DFT results

* C26H26O2N10S14 in P-1, (001) facet: the study of adsorption in HSE06 (starting from r2SCAN's structures) H2O adsorption energy (HSE06) -0.28 eV